DFT results

α-cristobalite SiO₂(101) slab terminated by single silanols at a coverage of 4.9 nm⁻², reaction BuSH → SBu* + H* (by S-H scission, opening one of the surface's Si-O bonds; BuSH = butanethiol), supercell area of 1.63 nm²
functional: rev-vdW-DF2//r2SCAN+rVV10
remark: r2SCAN+rVV10 missed its lab check on barriers
activation barrier from the adsorbed state: 1.76 eV
ΔETS (vs. separated reactants): 1.11 eV